Formula, Symmetry, Case, Method, Remark, Result
"adsorbed SiH3Cl on CoSi(100) (mixed Co/Si termination, PF3 precoverage 4.3 nm⁻²)", -, slab cell with a surface area of 1.17 nm², RPBE//rev-vdW-DF2, the same calculation in rev-vdW-DF2 missed its lab check on clean surfaces; it may split as it lands, adsorption energy (negative if bound) 0.00 eV; change in adsorption energy from the clean surface (positive if weaker) 0.74 eV
Mo3Si, "Pm-3n, cubic", "Li diffusing by the vacancy mechanism, substituting for Mo, as a complex with a vacant Mo site", optB86b-vdW on r2SCAN geometries, the same calculation in r2SCAN missed its lab check, activation energy of diffusion at a fixed vacancy concentration 2.11 eV
α-quartz SiO2(0001) with 9.7 geminal silanols per nm², -, "O atom (in a molecule with no bond to the surface; bonded to H and C; accepting an H bond from O, donating an H bond to O) of intact adsorbed iPrOH, coverage 0.70 per nm²", r2SCAN on r2SCAN+rVV10 geometries, -, "Bader charge of O (ground state) -1.20 e; Bader charge of O (with the core hole, counting its charge) -0.75 e; adsorbate's gain of Bader electrons with the core hole (which overstates the charge transfer) 0.12"
unsupported (001) nanosheet comprising 6 cationic layers of orthorhombic Pca21-ZrO2, -, "polar axis along c, 1×2 cell of 53 Å² with 2 La on Zr sites in the middle layers, 1 O vacancy, and 2 each of OH⁻ added on the positive face and H⁺ on the negative face", r2SCAN+rVV10, not checked against measurements; the doped film is only metastable; includes a rearrangement of a face; sensitive to the arrangement of H; its sign can depend on which middle layer the dopants took, change on doping in the vacuum-level step (polarization's positive face minus polarization's negative face) -1.46 eV
amorphous indium gallium oxide with an atomic In:Ga ratio of 3:1, -, "In atom (bonded to 6 O; 3.77 Å from the defect) at an O vacancy holding one H (charge +1; as H on metal; the missing O was bonded to 3 In and 1 Ga; nearest metals In at 2.0 Å, In at 2.4 Å, Ga at 2.5 Å, In at 2.6 Å and In at 2.8 Å)", DFT-r2SCAN, "such values missed their lab check, which had only other elements; a learned potential made the glass; includes a lasting rearrangement of the glass; the sign means little, as η is near 1", quadrupole coupling C_Q of ¹¹⁵In -164 MHz; field-gradient asymmetry η 0.96
Al(C2H5)Cp adsorbed on Al-terminated D023-ZrAl3(110), -, -, r2SCAN+rVV10//rev-vdW-DF2, "the same calculation in rev-vdW-DF2 missed its lab check; some starts fell apart, so it may be short-lived", "formation energy (against Al(s), CH4(g) and H2(g)) 6.87 eV"
rutile GeO2, -, "Fe_Ge, net spin moment: 4 μB for charge 0, 5 μB for charge -1, metastable defect configuration for charge 0", HISS, such values missed their lab check, vertical emission energy if radiative (electron capture at charge 0) 2.63 eV; vertical photoionization energy (electron release from charge -1) 4.90 eV; vertical emission energy if radiative (hole capture at charge -1) 0.14 eV; vertical photoionization energy (hole release from charge 0) 2.41 eV
gas-phase reaction WOF4 + (CH3)2NNH2 → WO(CH3N(CH3)NH)F3 + HF, -, -, transition-state theory with Eckart tunneling on ωB97M-V//ωB97X-D3(BJ), "this method missed its lab check on rates; overstated, as the saddle lies below the reactants", "log10 of the reaction probability per collision (100 °C, high-pressure limit) -4.6; log10 of the reaction probability per collision (200 °C, high-pressure limit) -5.0; log10 of the reaction probability per collision (300 °C, high-pressure limit) -5.2; log10 of the reaction probability per collision (400 °C, high-pressure limit) -5.3"
Ta2C, "P-3m1, trigonal", Sn interstitial migration, DFT-r2SCAN, not checked against measurements, migration barrier (within the (001) plane) 3.07 eV; upper bound on the migration barrier (in all three dimensions) 3.90 eV; solution energy at the highest saddle (against bulk Sn) 12.16 eV
BP, "F-43m, cubic", "In_B substitutional defect at a 30° Shockley partial with P core, Burgers vector 1/6⟨112⟩, line along ⟨110⟩, glide plane (111), core structure: glide set, with its core atoms paired along the line, one defect per 12.8 Å of line", DFT-r2SCAN, -, "distance from In to its nearest atom (at the core, charge 0) 2.34 Å; Löwdin charge of In (at the core, charge 0) 0.24 e; distance of its best site from the core's centre (charge 0) 2.5 Å; excess Voronoi volume of its best site in the clean core (charge 0) 7.0 %"
hydroxylated monoclinic HfO2(-111) with 2.3 terminal and 2.3 bridging OH/nm², -, "reaction W(CO)6 → W(CO)5* + CO (neutral ligand's displacement), in-plane supercell area 1.31 nm²", r2SCAN+rVV10, -, Bader charge of the reacting O atom at the transition state -1.34 e; Bader charge of the reacting W atom at the transition state 1.67 e; Bader charge of the reacting C atom at the transition state 0.97 e
an extra Ti atom in amorphous HfAl2O5, -, "charge 0, mean over cells' lowest sites", PBEsol on r2SCAN geometries, not checked against measurements; a learned potential made the glass; the glass settled further in some cells, solution energy (against bulk Ti) 1.20 eV; solution energy (against a free Ti atom) -4.62 eV
hydroxylated (0001) surface of α-Al2O3 with a bridging OH density of 15.3 nm⁻², -, "C atom (in C9H24HfN3; bonded to 3 H and N; one of 3 alike) of the adsorbed product of the step O-H* + Hf(NEtMe)4 → O-Hf(NEtMe)3* + HNEtMe, surface coverage 0.73 nm⁻²", PBEsol ΔSCF on r2SCAN+rVV10 geometries, not checked against measurements; the product may have lower forms, "core-level C 1s binding-energy shift (relative to C bonded to 3 H and N in gaseous Hf(NEtMe)4, a mean over 4 such atoms) -1.48 eV"
RuAl, "Pm-3m, cubic", "Ta diffusing by the vacancy mechanism, from substitutional Ta on the Ru sublattice plus an Ru vacancy, the most stable pair having Ta on an Al site", DFT-r2SCAN, not checked against measurements; an upper bound; activation energies built on it missed their lab check, migration barrier (in all three dimensions) 2.74 eV; top of the highest hop in which the guest moves (above the lowest guest-vacancy pair) 2.29 eV
silicon atom replacing sulfur in a free-standing GaS monolayer, -, -, DFT-HSE06, "such sites, shapes and spins missed their lab check", "net spin moment (charge -2) 0.0 μB; distance from the Si atom to its nearest neighbour, Ga (charge -2) 2.38 Å; Bader charge of the Si atom (charge -2) -0.11 e"
amorphous gallium zinc oxide with an atomic Ga:Zn ratio of 1:2, -, "Zn atom (bonded to 4 O; 3.47 Å from the defect) at interstitial H (charge -1; as a hydroxyl; nearest metals Ga at 2.3 Å, Ga at 2.5 Å, Ga at 2.5 Å, Zn at 3.0 Å and Zn at 3.5 Å)", DFT-r2SCAN, "such values missed their lab check; a learned potential made the glass; metals trap two of the electrons, and in HSE06 such forms are almost never as stable as charge +1", quadrupole coupling C_Q of ⁶⁷Zn 35.0 MHz; field-gradient asymmetry η 0.35
gas-phase dissociation In(NH2)(NHtBu)2 → In(NH2)(NHtBu) + NHtBu, -, -, PBE0-D3(BJ)//ωB97X-D3(BJ), not checked against measurements, bond dissociation energy at 0 K 2.64 eV
AlN, "P63mc, hexagonal", "(01-12) slab, wurtzite, 18.3 Å thick slab, stepped cleavage in a 6.21 × 7.96 Å surface cell with a 67° cell angle, N atom 1.20 Å beneath the topmost atom of one of the two surfaces", DFT-r2SCAN, may depend on the slab's thickness, Bader charge -2.38 e; shortest N-Al distance 1.844 Å
a-InGaZnO4 surface at a coverage of 6.9 OH/nm², -, "band of the Al-O stretch of OH bonded to Al and In (mixed with the Al-O stretch of OH bonded to Al and Zn; one mode per cell) at the reacting site after the step O-AlCl2* + H2O → O-AlCl(OH)* + HCl (earlier: AlCl3 monomer binds at O-H and loses Cl as HCl), 1.2 nm² per periodic cell", DFT-PBEsol, "one small patch, and a learned potential made the glass; the product may have lower forms", mean length of the stretching bonds 1.802 Å
hydroxyl-covered anatase TiO2(001) with a terminal OH density of 4.7 × 10¹⁴ cm⁻², -, "reacted XeF2 (split into Xe (with no bond to the surface) and 2 × F (on Ti)), surface coverage 0.78 nm⁻²", r2SCAN on r2SCAN+rVV10 geometries, the real surface's full reconstruction is left out; other products may be lower, shift of the vacuum level by the adsorbate (relative to the adsorbate-free surface) 0.33 eV
Co(0001) with 1.2×10¹⁴ F/cm² on its terrace, -, "etch step *CoF + *F → CoF2(g) (the Co is an adatom, and takes F from the terrace), 0.84 nm² slab cell", rev-vdW-DF2//r2SCAN+rVV10, not checked against measurements; the product is barely a minimum, reverse barrier (from the adsorbed products) -0.04 eV
OsAl, "Pm-3m, cubic", "Ag diffusing by the vacancy mechanism, substitutional on the Al site, paired with an Al vacancy, chemical potentials limited by the elemental phases or spontaneous vacancy formation, competing compounds neglected", RPBE on r2SCAN geometries, the same calculation in r2SCAN missed its lab check; an upper bound; diffusion in real samples may be far faster, activation energy of diffusion with equilibrium vacancies (Os-rich) 4.36 eV; activation energy of diffusion with equilibrium vacancies (Al-rich) 5.09 eV
B on Ru's site in amorphous Ru72B28, -, mean over sites, RPBE on r2SCAN geometries, not checked against measurements; a learned potential made the glass; sites were chosen for an easy hop of the host's atom, barrier to hop into a neighbouring Ru vacancy 0.95 eV
gas-phase ligand exchange TiHCpCl2 + AlH3 → TiH2CpCl + AlH2Cl, -, -, collision-limit rate theory on CCSD(T)//ωB97X-D3(BJ), "not checked against measurements; no saddle was found, and the real rate may be far lower; the pair may be trapped as a complex", "log10 of an upper bound on the rate constant in cm³ molecule⁻¹ s⁻¹ (100 °C, high-pressure limit) -13.0; log10 of an upper bound on the rate constant in cm³ molecule⁻¹ s⁻¹ (200 °C, high-pressure limit) -12.0; log10 of an upper bound on the rate constant in cm³ molecule⁻¹ s⁻¹ (300 °C, high-pressure limit) -11.3; log10 of an upper bound on the rate constant in cm³ molecule⁻¹ s⁻¹ (400 °C, high-pressure limit) -10.8"
4H-SiC, "P63mc, hexagonal", "Mo_i, 4H polytype, charge +2, spin 1, about Cs symmetry, nucleus: Si with 4 C at 1.76 to 2.04 Å and 1 Mo at 2.24 Å, 2.24 Å from the atom with the most spin, mean of 2 alike", DFT-HSE06, the ground state is unsure, net spin on the atom (in its Voronoi cell) 0.045 electrons; net s spin on the atom (in its PAW sphere) -0.003 electrons; net p spin on the atom (in its PAW sphere) 0.002 electrons; net d spin on the atom (in its PAW sphere) 0.020 electrons
BN, "F-43m, cubic", "knocked-on boron atom, E_PKA = 35.7 eV, one run, T = 0 K, 184 atoms, CN = 4 (N), initial velocity ≈3° off [100] and 53° off the PKA→bonded neighbor vector, impact parameter b = 0.2 Å to B 3.6 Å ahead", HSE06 on r2SCAN geometries, not checked against measurements, potential energy over the perfect crystal's (at the trajectory's highest frame) 27.68 eV
the reaction AlH(N(CH3)2)2* → AlH(N(CH3)2)* + N(CH3)2* on Al-terminated Ni2Al3(10-11), -, -, harmonic transition-state theory on optB88-vdW//rev-vdW-DF2, the same calculation in rev-vdW-DF2 missed its lab check on barriers, "log10 of the forward rate constant in s⁻¹ (200 °C) 5.5; log10 of the forward rate constant in s⁻¹ (300 °C) 6.9; log10 of the forward rate constant in s⁻¹ (400 °C) 7.9; log10 of the backward rate constant in s⁻¹ (300 °C, per site at unit coverages) 8.0; log10 of the reaction probability per collision from the gas (300 °C) 0.0"
wurtzite GaN, "P63mc, hexagonal", "(Mg_Ga–V_N) defect complex, net spin moment: 0 μB for charge +2, 1 μB for charge +1", DFT-r2SCAN, one charge is never the lowest (negative U); this method missed its lab check, transition level above valence band (+2/+1) 0.22 eV; transition level below conduction band (+2/+1) 2.14 eV
polar orthorhombic (Pca21) Hf0.5Zr0.5O2 with N on 3.12% of the anion sites and compensating vacancies on 1.56% of the O sites, -, "(001) film at -2% biaxial strain, one quasi-random Hf16Zr16O61N2 cell, uniform polarization reversal with the polar and spacer layers swapping roles", DFT (LDA), the same calculation in r2SCAN+rVV10 missed its lab check; real films switch at far lower fields, intrinsic coercive field from the path's steepest slope (forward) 11.0 MV/cm; intrinsic coercive field from the path's steepest slope (backward) 8.0 MV/cm
a shorted capacitor of polar (Pca21) Hf0.5Zr0.5O2 (001) between Mo(110) electrodes, -, "8 cation planes thick, ordered alloy, bcc Mo strained to fit the film, abrupt single-domain model, polarization counted from cubic fluorite, with 1/2 O removed for each outermost cation at its top interface, polarized toward the top interface", LDA on r2SCAN+rVV10 geometries, not checked against measurements, out-of-plane electric field in the film (negative if it opposes the polarization) -2.4 MV/cm
NbB2, "P6/mmm, hexagonal", "O interstitial migration, along the fastest axis, parallel to the (001) plane, H2O and H2 partial pressures of 1 bar each, dilute-solution approximation, compound formation neglected", r2SCAN+rVV10 + harmonic transition-state theory on rescaled r2SCAN geometries and vibrations, "not checked against measurements; the real crystal is probably full of vacancies, unlike this ideal one", log10 of the permeability in atoms/(m s) (100 °C) -45.7; log10 of the permeability in atoms/(m s) (400 °C) -16.4; log10 of the permeability in atoms/(m s) (800 °C) -2.8
Si–H oxidation in SiH2(SiH3)–H (Si cluster model) by H2SO5(aq), -, "one-step oxidation mechanism, with 3 additional explicit waters, etchant as a preformed complex at 1 M", ωB97M-V/SMD//B3LYP-D4, "this method missed its lab check; probably too high, as this functional overestimates saddles with a long O-O bond", "Gibbs energy of the transition state relative to the separated reactants (Si-O forms, H-O forms, Si-H breaks, O-O breaks and H transfer, 25 °C) 143.1 kJ/mol"